Calculated properties

Compound, Case, Theory, Remark, Result
P4/nmm InBi(001) on Pm-3m NiAl(110), -, r²SCAN+rVV10, -, work of separation 1.16 J/m2; shortest distance across the interface 2.59 Å; contact potential difference V_CPD -0.56 eV
cubic ZnAl2O4(100) covered by tetragonal NbAs(001), -, r²SCAN+rVV10 with HSE06 band edges, this method failed a lab check: a barrier's change between two metals on one substrate, n-type barrier height 2.28 eV; p-type barrier height 3.76 eV
"HfO2/crystalline Al3Re interface, with 2 interfacial O atoms per nm²", -, DFT-r2SCAN, a learned potential made the glass; this method failed its lab check, effective work function (EWF) 3.711 eV
tetragonal Hf3Te2(001) grown on cubic VN(100), -, r²SCAN+rVV10, -, work of separation 0.54 J/m2; shortest distance across the interface 3.25 Å; contact potential difference V_CPD 0.41 eV
Ni2Ge/BeTe(110) interface, -, DFT-r2SCAN, -, interface energy per unit area 1.11 J/m2
Pm-3m PrMg(110) on P21/m In6S7(101), -, r²SCAN+rVV10, -, shortest distance across the interface 2.55 Å; interfacial dipole -1.08 eV
"ZrO2/crystalline Hf3AlC4 interface, with 2 interfacial O atoms per nm²", -, r²SCAN with HSE06 band edges, a learned potential made the glass; doubtful, p-type barrier height 4.323 eV
R-3m Bi4Se3(0001) on R-3m RbNdO2(0001), -, r²SCAN+rVV10, -, shortest distance across the interface 3.52 Å; interfacial dipole 2.97 eV
hexagonal LaSeF(10-12) grown on orthorhombic Bi2Al4O9(100), -, r²SCAN+rVV10, -, work of separation 0.84 J/m2; shortest distance across the interface 2.19 Å; interfacial dipole 0.95 eV
orthorhombic AlInN2(010) [wurtzite (10-10)] covered by orthorhombic CuTe(001), -, r²SCAN+rVV10 with HSE06 band edges, this method failed a lab check: a barrier's change between two metals on one substrate, n-type barrier height 1.35 eV; p-type barrier height 1.17 eV
ZrSe2/PtS2 heterobilayer, -, r²SCAN+rVV10 with HSE06 band edges, -, conduction band offset (ZrSe2 relative to PtS2) -0.641 eV
P63/mmc Ti2GaN(0001) on Pm-3m Cu3Au(111), -, r²SCAN+rVV10, -, work of separation 4.17 J/m2; shortest distance across the interface 2.51 Å; contact potential difference V_CPD -0.11 eV
film of cubic MgSc2S4(110) on cubic CdS(110), -, r²SCAN+rVV10 with HSE06 band edges, -, valence band offset (MgSc2S4 relative to CdS) 0.38 eV; conduction band offset (MgSc2S4 relative to CdS) 0.88 eV
WSeS/SnS heterobilayer, -, r²SCAN+rVV10, -, binding energy E_b 19.05 meV/Å²; separation between the two sheets 3.331 Å; interfacial dipole 0.092 eV
F-43m CdTe(111)B on P-3c1 Mg4Ta2O9(0001), -, r²SCAN+rVV10, -, work of separation 0.92 J/m2; shortest distance across the interface 2.29 Å; interfacial dipole 0.99 eV
interfacial As occupying an Ge-or-Si site in the NiSi0.5Ge0.5(010)/Si0.5Ge0.5(001) contact, 0.81×10¹⁴ atoms/cm², DFT-r2SCAN, a nearly equal site gives another shift; an idealized interface; this method failed its lab check, "n-type SBH modulation by the interfacial dopant, relative to the undoped contact -0.08 eV"
Mo3Si/F-terminated diamond(111) interface, -, r²SCAN with HSE06 band edges, this method failed its lab check, n-type barrier height 0.93 eV; p-type barrier height 4.36 eV
GaAs/Ge1−xSnx (x = 0.125) heterojunction grown on GaAs(110), -, HSE06+SOC, -, valence band offset (GaAs relative to Ge0.875Sn0.125) -0.851 eV; computed band gap of GaAs 1.304 eV; computed band gap of Ge0.875Sn0.125 0.268 eV
Tl(0001) on CaMoO4(001) (scheelite structure), -, r²SCAN+rVV10 with HSE06 band edges, -, n-type barrier height 0.49 eV
tetragonal AgGaTe2(110) grown on tetragonal AgInSe2(110), -, r²SCAN+rVV10, -, work of separation 0.84 J/m2; minimum film–substrate interatomic distance 2.42 Å; interfacial dipole -0.20 eV
Tl(0001) on Al2O3(01−12) (corundum structure), -, r²SCAN+rVV10, this method failed a lab check: a work of adhesion's change between two substrates, work of separation 0.52 J/m2; metal–substrate work of adhesion W_a (not exceeding 2σ_metal) 0.52 J/m2; equilibrium wetting angle θ_eq 84 °
"HfO2/largely disordered AuTi interface, with 4.5 interfacial O atoms per nm²", -, DFT-r2SCAN, a learned potential made the glass; this method failed its lab check, effective work function (EWF) 4.108 eV
W(110) (Im-3m) grown on orthorhombic Sr2Ta2O7(010), -, r²SCAN+rVV10, -, shortest distance across the interface 2.07 Å; interfacial dipole 1.63 eV
monoclinic Bi2Se3O10(100) grown on orthorhombic Sb2S3(101), -, r²SCAN+rVV10, -, work of separation 0.34 J/m2; shortest distance across the interface 2.70 Å; interfacial dipole 0.80 eV
SiO2(001) (P41212) grown on W(100) (Im-3m), -, r²SCAN+rVV10, an idealized interface; this method failed its lab check, high-frequency (clamped-ion) inverse interface capacitance -2.1 m²/F; additional equivalent oxide thickness (EOT) with clamped ions -0.7 Å
orthorhombic Mo2C(101) grown on hexagonal MoP(10-11), -, r²SCAN+rVV10, -, work of separation 4.09 J/m2; shortest distance across the interface 2.20 Å; contact potential difference V_CPD -0.04 eV
cubic TaIr3(100) grown on TiO2(112) (I41/amd), -, r²SCAN+rVV10, this method failed a lab check: work of separation, work of separation 2.73 J/m2
"ZrO2/crystalline Ta3ZrN4 interface, with 7 interfacial O atoms per nm²", -, DFT-r2SCAN, a learned potential made the glass, work function of the metal surface exposed by separating the interface 5.510 eV
tetragonal MgF2(100) grown on cubic Ta(100), -, r²SCAN+rVV10, this method missed its lab check, out-of-plane static dielectric constant of the film material (bulk value) 5.29; bulk high-frequency dielectric constant of the film material along the film normal 1.96
Cu3Au(111)–ZnF2(100) interface, -, r²SCAN+rVV10 with HSE06 band edges, -, n-type barrier height 1.67 eV
1T-TaS2/1L-WSe2 contact, -, r²SCAN+rVV10 with HSE06 band edges, "this method failed a lab check: a barrier's change between two contacts, against spectra", n-type barrier height 1.518 eV; p-type barrier height 0.232 eV
I-42d CuBS2(101) on R-3c Ga2O3(01-12), -, r²SCAN+rVV10, -, work of separation 0.94 J/m2; shortest distance across the interface 1.35 Å; interfacial dipole 0.68 eV